Computed values

formula; system; theory; remark; result
substitutional Ti at the Al site 5.5 Å below the Al-terminated γ-TiAl(110) surface; indices of the four-atom cell; rev-vdW-DF2; this method missed its lab check on pure metals; substitution energy (Ti taken from solid Ti, Al returned to solid Al) 0.92 eV
surface decomposition of SiCl3I* to SiCl3* + I* on the Si termination of TiSi2(111) in the C54 phase; -; harmonic transition-state theory on r2SCAN+rVV10//rev-vdW-DF2; the same calculation in rev-vdW-DF2 missed its lab check on barriers; "log10 of the forward rate constant in s⁻¹ (200 °C) 9.1; log10 of the forward rate constant in s⁻¹ (300 °C) 9.7; log10 of the forward rate constant in s⁻¹ (400 °C) 10.1; log10 of the backward rate constant in s⁻¹ (300 °C, per site at unit coverages) 0.4; log10 of the reaction probability per collision from the gas (300 °C) -3.4"
gaseous SnF4(OH2); name: aquatetrafluorotin; ωB97M-V//ωB97X-D3(BJ); "not checked against measurements; probably too low, as the hole spreads too widely"; vertical ionization energy 14.07 eV
HBr adsorbed on fluorinated wurtzite ZnO(10-10), with 11.9 F per nm²; coverage 0.75 per nm², reacted: split into Br (on Zn) and H (on O), 1 Br-H bond opened; HSE06-D3//r2SCAN+rVV10; "not checked against measurements; the surface is metastable, as it has a lower form; other products may be lower"; reactive adsorption energy from the gas (negative if exothermic) -1.41 eV
a-InGaZnO4 at a low density of 5.53 g/cm³; In atom (bonded to 6 O at 2.09 to 2.49 Å), defect-free, quenched sample 1; LAK on r2SCAN geometries; "such values missed their lab check, which had only other elements; a learned potential made the glass"; quadrupole coupling C_Q of ¹¹⁵In -240 MHz
bare Ir(111); etch step O2(g) → O (on 1 Ir) + O (on 3 Ir) (O2 breaking its O-O bond), 1.02 nm² cell; rev-vdW-DF2//r2SCAN+rVV10; "not checked against measurements; its electronic state is in doubt"; reverse barrier 1.19 eV
a Ge vacancy near the interface of pseudomorphic Si0.75Ge0.25 on Si(001); 7.6 Å into the Si0.75Ge0.25 from interface 1, at a site bonded to 2 Ge + 2 Si; TASK; "one site in one model; a nearby site is lower; a lower state of another sort isn't counted; the same calculation in HSE06 missed its lab check"; effective correlation energy U (charge -1) -0.01 eV
a-Si3N4 surface bearing 4.3 NH2 groups and 4.3 NH groups per nm²; "reaction [C5H7O2]* + Mo(MeCp)(CO)2(NO) → [C5H7O2]Mo(MeCp)(CO)(NO)* + CO (Mo(MeCp)(CO)2(NO) = dicarbonyl(methylcyclopentadienyl)(nitrosyl)molybdenum) at a full inhibitor layer of acetylacetone (enol) (bound by Hacac + NH2* → C5H7O2* + NH3; 3.4 per nm²), 1.16 nm² cell"; optB88-vdW//r2SCAN+rVV10; "not checked against measurements; from a constrained structure, not a true saddle; its edge-sharing tetrahedra may be unusually reactive; one patch of a glass that a learned potential made; the slab has a lower form"; "transition-state energy (relative to the separated reactants) 0.81 eV; activation barrier (from the adsorbed state) 1.63 eV"
MoF4/Mo(321); -; optB88-vdW//rev-vdW-DF2; "the same calculation in rev-vdW-DF2 missed its lab check on binding energies; some starts fell apart, so it may be short-lived"; "harmonic free energy of adsorption at 10 Pa (200 °C) -3.71 eV; harmonic free energy of adsorption at 10 Pa (300 °C) -3.41 eV; harmonic free energy of adsorption at 10 Pa (400 °C) -3.10 eV"
HfO2 (amorphous, 6.7 surface OH per nm²); "C atom (bonded to 2 H and 2 C; one of 2 alike) of intact adsorbed butanal, coverage 0.84 per nm²"; r2SCAN+rVV10; "one small patch, and a learned potential made the glass; a bond of the surface opens"; "shortest bond length C-H 1.09 Å; longest bond length C-H 1.10 Å; bond length C-C 1.52 Å; height above the adsorbate-free surface's top heavy atom 0.6 Å"
the gas-phase reaction SiMe3(OSiH3) → SiMe2(OSiH3) + Me; -; PBE0-D3(BJ); -; "Si-C distance to the leaving ligand in the reactant 1.866 Å; total Wiberg-Mayer bond order to the leaving ligand 0.86; relaxed force constant of the bond that breaks 290 N/m; Bader charge on the leaving ligand in the reactant -0.71 e; electronic dissociation energy to unrelaxed fragments 431 kJ/mol"
(101) face of low cristobalite (SiO2) bearing 4.9 F atoms per nm²; "etch step (*O)2SiF2 + CF2(g) → (*O)SiF2-CF2-*O (CF2 inserting into the Si-O back bond; once the site has reacted with 1 HF), 1.63 nm² cell"; r2SCAN+rVV10; -; change in the cell's outward dipole (with the products adsorbed, from the surface before the step) -0.04 e Å
Cl segregated to the coincidence interface between Ir(111) and N-terminated wurtzite AlN(000-1); one solute atom per 0.77 nm², matched at 4:3 surface cells, rotated by 30°, AlN strained by 1% and 1%; RPBE; "not checked against measurements; an idealized interface, with no sites tried inside the AlN"; segregation energy from a substitutional site in bulk Ir (negative if bound) (most stable site) -2.57 eV
H-covered, 2×2-reconstructed In0.5Ga0.5P(001) surface; "reaction Mg(C5H5)2(g) + H* → MgC5H5* + C5H6(g) (exchange with a surface group; the molecule's C atom bonds to the surface group's H atom, and the rest of the molecule stays on the surface) at a surface P atom, one H on each dimer, 1.28 nm² cell"; r2SCAN+rVV10; one random arrangement of the alloy; "zero-point correction to the activation barrier (from the adsorbed state) -0.09 eV; zero-point correction to the transition-state energy (relative to the separated reactants) -0.09 eV; zero-point correction to the adsorption energy before reaction 0.00 eV; zero-point correction to the reaction energy (from the separated reactants to the separated products) 0.02 eV"
gaseous Ir(allyl); name: (allyl)iridium; ωB97M-V//ωB97X-D3(BJ); -; "Ir 6s share of the extra electron's orbital in the relaxed anion 52 %; Ir 5d share of the extra electron's orbital in the relaxed anion 10 %; C 2p share of the extra electron's orbital in the relaxed anion 8 %; share of the extra electron's orbital in the relaxed anion that lies outside the free atoms' occupied shells 28 %; root-mean-square radius of the extra electron's orbital in the relaxed anion 2.4 Å"
Al(Me-amd)(CH3)2 adsorbed on Al/Rh-terminated RhAl(110); Me-amd: N,N'-dimethylacetamidinate; detailed balance with unit sticking on r2SCAN+rVV10//rev-vdW-DF2; the same calculation in rev-vdW-DF2 missed its lab check on binding energies; "log10 of the desorption rate constant in s⁻¹ (200 °C) 1.8; log10 of the desorption rate constant in s⁻¹ (300 °C) 5.1; log10 of the desorption rate constant in s⁻¹ (400 °C) 7.5"